According to PET-OMAD-S (machine-learned potential), AgCuAl₂S₄ (I4̄2m, no. 121) has a C44 of 34.97 GPa, an isotropic Poisson ratio (VRH) of 0.354, a polycrystalline longitudinal sound velocity of 5.488 km s⁻¹, an aggregate shear-wave velocity V_S of 2.611 km s⁻¹ and a θ_D^el of 326.1 K.

According to PET-OMat-S (machine-learned potential), Zr₂WRh (P4/mmm, no. 123) has a C44 of 51.88 GPa, an isotropic Poisson ratio (VRH) of 0.350, a polycrystalline longitudinal sound velocity of 4.711 km s⁻¹, an aggregate shear-wave velocity V_S of 2.262 km s⁻¹ and a θ_D^el of 287.2 K.

At the DFT-PBEsol level, GaInSSe (R3m) shows a C44 of 23.50 GPa, an isotropic Poisson ratio (VRH) of 0.305, a polycrystalline longitudinal sound velocity of 3.811 km s⁻¹, an aggregate shear-wave velocity V_S of 2.019 km s⁻¹ and a θ_D^el of 242.5 K.

According to PET-OMat-S (machine-learned potential), CsCuTe (P6̄m2, no. 187) has a C44 of 10.85 GPa, an isotropic Poisson ratio (VRH) of 0.238, a polycrystalline longitudinal sound velocity of 2.967 km s⁻¹, an aggregate shear-wave velocity V_S of 1.740 km s⁻¹ and a θ_D^el of 176.7 K.

According to SevenNet-0+D3(BJ) (machine-learned potential), Sb₂S₂Se (R3̄m, no. 166) has a C44 of 11.81 GPa and an isotropic Poisson ratio (VRH) of 0.318.

At the PET-OMAD-S (machine-learned potential) level, Li₃YP₂ (P3̄m1, no. 164) shows a C44 of 52.28 GPa, an isotropic Poisson ratio (VRH) of 0.180, a polycrystalline longitudinal sound velocity of 6.592 km s⁻¹, an aggregate shear-wave velocity V_S of 4.118 km s⁻¹ and a θ_D^el of 540.5 K.

At the PET-OMat-S+D3(BJ) (machine-learned potential) level, In2CS (I-42d) shows a C44 of 53.03 GPa, an isotropic Poisson ratio (VRH) of 0.297, a polycrystalline longitudinal sound velocity of 4.845 km s⁻¹, an aggregate shear-wave velocity V_S of 2.602 km s⁻¹ and a θ_D^el of 315.1 K.

At the MACE-MPA-0 (machine-learned potential) level, ordered Ga₀.₄Sc₀.₆N (R3m, no. 160) shows a C44 of 23.30 GPa, an isotropic Poisson ratio (VRH) of 0.358, a polycrystalline longitudinal sound velocity of 6.316 km s⁻¹, an aggregate shear-wave velocity V_S of 2.969 km s⁻¹ and a θ_D^el of 417.4 K.

At the PET-OMAD-S (machine-learned potential) level, Ta₅MoN₆ (P6̄, no. 174) shows a C44 of 195.5 GPa, an isotropic Poisson ratio (VRH) of 0.265, a polycrystalline longitudinal sound velocity of 6.238 km s⁻¹, an aggregate shear-wave velocity V_S of 3.527 km s⁻¹ and a θ_D^el of 523.2 K.

According to PET-MAD-S 1.6 (machine-learned potential), ScNb₂Si₂ (P4/mbm, no. 127) has a C44 of 120.5 GPa, an isotropic Poisson ratio (VRH) of 0.203, a polycrystalline longitudinal sound velocity of 7.043 km s⁻¹, an aggregate shear-wave velocity V_S of 4.300 km s⁻¹ and a θ_D^el of 555.6 K.

According to PET-MAD-S 1.6 (machine-learned potential), La4GeP (P4/mmm) has a C44 of 5.23 GPa, an isotropic Poisson ratio (VRH) of 0.452, a polycrystalline longitudinal sound velocity of 3.235 km s⁻¹, an aggregate shear-wave velocity V_S of 0.958 km s⁻¹ and a θ_D^el of 104.0 K.

According to PET-OMAD-S (machine-learned potential), NaScAg₂Cl₆ (R3, no. 146) has a C44 of 8.97 GPa, an isotropic Poisson ratio (VRH) of 0.381, a polycrystalline longitudinal sound velocity of 3.563 km s⁻¹, an aggregate shear-wave velocity V_S of 1.564 km s⁻¹ and a θ_D^el of 184.2 K.

According to PET-OMAD-S (machine-learned potential), SrPt₂ZnCd (I4̄m2, no. 119) has a C44 of 25.20 GPa, an isotropic Poisson ratio (VRH) of 0.384, a polycrystalline longitudinal sound velocity of 3.429 km s⁻¹, an aggregate shear-wave velocity V_S of 1.488 km s⁻¹ and a θ_D^el of 182.1 K.

According to SevenNet-0 (machine-learned potential), Ca3AsFBr2 (P4/mmm) has a C44 of 13.77 GPa, an isotropic Poisson ratio (VRH) of 0.268, a polycrystalline longitudinal sound velocity of 4.567 km s⁻¹, an aggregate shear-wave velocity V_S of 2.571 km s⁻¹ and a θ_D^el of 281.1 K.

At the MACE-MPA-0 (machine-learned potential) level, YScSb (P4/nmm, no. 129) shows a C44 of 41.46 GPa, an isotropic Poisson ratio (VRH) of 0.250, a polycrystalline longitudinal sound velocity of 4.823 km s⁻¹, an aggregate shear-wave velocity V_S of 2.784 km s⁻¹ and a θ_D^el of 311.2 K.

According to PET-OMat-S (machine-learned potential), Sc₂TiSnN (P4/mmm, no. 123) has a C44 of 64.13 GPa, an isotropic Poisson ratio (VRH) of 0.272, a polycrystalline longitudinal sound velocity of 5.969 km s⁻¹, an aggregate shear-wave velocity V_S of 3.339 km s⁻¹ and a θ_D^el of 431.4 K.

According to MACE-MPA-0 (machine-learned potential), WTiRh₆ (P6̄m2, no. 187) has a C44 of 86.63 GPa, an isotropic Poisson ratio (VRH) of 0.315, a polycrystalline longitudinal sound velocity of 6.038 km s⁻¹, an aggregate shear-wave velocity V_S of 3.136 km s⁻¹ and a θ_D^el of 430.2 K.

According to PET-OMat-S+D3(BJ) (machine-learned potential), TePBr (P3m1, no. 156) has a C44 of 12.13 GPa and an isotropic Poisson ratio (VRH) of 0.298.

At the SevenNet-0 (machine-learned potential) level, Hf₅Pd₃ (P4/mmm, no. 123) shows a C44 of 27.82 GPa, an isotropic Poisson ratio (VRH) of 0.420, a polycrystalline longitudinal sound velocity of 3.772 km s⁻¹, an aggregate shear-wave velocity V_S of 1.397 km s⁻¹ and a θ_D^el of 176.0 K.

According to DFT-PBEsol, K₂NaSb (F4̄3m, no. 216) has a C44 of 11.40 GPa, an isotropic Poisson ratio (VRH) of 0.281, a polycrystalline longitudinal sound velocity of 3.105 km s⁻¹, an aggregate shear-wave velocity V_S of 1.713 km s⁻¹ and a θ_D^el of 178.2 K.

According to SevenNet-l3i5 (machine-learned potential), BeZn₂S₃ (P3m1, no. 156) has a C44 of 30.56 GPa, an isotropic Poisson ratio (VRH) of 0.305, a polycrystalline longitudinal sound velocity of 5.896 km s⁻¹, an aggregate shear-wave velocity V_S of 3.123 km s⁻¹ and a θ_D^el of 394.5 K.

According to PET-OMAD-S (machine-learned potential), MoVCu2Ge4 (P4mm) has a C44 of 80.00 GPa, an isotropic Poisson ratio (VRH) of 0.296, a polycrystalline longitudinal sound velocity of 5.397 km s⁻¹, an aggregate shear-wave velocity V_S of 2.905 km s⁻¹ and a θ_D^el of 400.8 K.

According to PET-OMat-S (machine-learned potential), Ti₂W₂C₃ (I4/mmm, no. 139) has a C44 of 109.0 GPa, an isotropic Poisson ratio (VRH) of 0.256, a polycrystalline longitudinal sound velocity of 6.388 km s⁻¹, an aggregate shear-wave velocity V_S of 3.658 km s⁻¹ and a θ_D^el of 533.6 K.

According to PET-OMat-S (machine-learned potential), Nb₃Pt₂ (I4/mmm, no. 139) has a C44 of 80.42 GPa, an isotropic Poisson ratio (VRH) of 0.364, a polycrystalline longitudinal sound velocity of 4.714 km s⁻¹, an aggregate shear-wave velocity V_S of 2.179 km s⁻¹ and a θ_D^el of 284.5 K.

At the PET-OMat-S (machine-learned potential) level, HfRuNiSi₂ (I4̄m2, no. 119) shows a C44 of 78.95 GPa, an isotropic Poisson ratio (VRH) of 0.311, a polycrystalline longitudinal sound velocity of 5.707 km s⁻¹, an aggregate shear-wave velocity V_S of 2.990 km s⁻¹ and a θ_D^el of 408.3 K.

At the PET-MAD-S 1.6 (machine-learned potential) level, ordered Cs₀.₅K₂.₅Bi (P3m1, no. 156) shows a C44 of 5.70 GPa, an isotropic Poisson ratio (VRH) of 0.246, a polycrystalline longitudinal sound velocity of 2.441 km s⁻¹, an aggregate shear-wave velocity V_S of 1.416 km s⁻¹ and a θ_D^el of 129.1 K.

According to MACE-MPA-0 (machine-learned potential), Ag₂NiSi (P6₃/mmc, no. 194) has a C44 of 50.92 GPa, an isotropic Poisson ratio (VRH) of 0.336, a polycrystalline longitudinal sound velocity of 4.341 km s⁻¹, an aggregate shear-wave velocity V_S of 2.157 km s⁻¹ and a θ_D^el of 287.1 K.

At the PET-OMat-S (machine-learned potential) level, Zr₂VC₃ (P4/mmm, no. 123) shows a C44 of 144.9 GPa, an isotropic Poisson ratio (VRH) of 0.213, a polycrystalline longitudinal sound velocity of 8.325 km s⁻¹, an aggregate shear-wave velocity V_S of 5.025 km s⁻¹ and a θ_D^el of 726.5 K.

At the PET-MAD-S 1.6 (machine-learned potential) level, BeZn4Te5 (I-4m2) shows a C44 of 34.89 GPa, an isotropic Poisson ratio (VRH) of 0.273, a polycrystalline longitudinal sound velocity of 3.893 km s⁻¹, an aggregate shear-wave velocity V_S of 2.176 km s⁻¹ and a θ_D^el of 239.4 K.

According to MACE-MPA-0 (machine-learned potential), SrNiP (P6̄m2, no. 187) has a C44 of 37.73 GPa, an isotropic Poisson ratio (VRH) of 0.248, a polycrystalline longitudinal sound velocity of 5.159 km s⁻¹, an aggregate shear-wave velocity V_S of 2.988 km s⁻¹ and a θ_D^el of 363.3 K.

According to PET-OMAD-S (machine-learned potential), ordered Rb₀.₅K₀.₅CdP (P3̄m1, no. 164) has a C44 of 13.76 GPa, an isotropic Poisson ratio (VRH) of 0.229, a polycrystalline longitudinal sound velocity of 3.790 km s⁻¹, an aggregate shear-wave velocity V_S of 2.246 km s⁻¹ and a θ_D^el of 242.8 K.

At the PET-OMAD-S (machine-learned potential) level, Sc2RuIr (P4/mmm) shows a C44 of 58.77 GPa, an isotropic Poisson ratio (VRH) of 0.306, a polycrystalline longitudinal sound velocity of 4.942 km s⁻¹, an aggregate shear-wave velocity V_S of 2.615 km s⁻¹ and a θ_D^el of 345.5 K.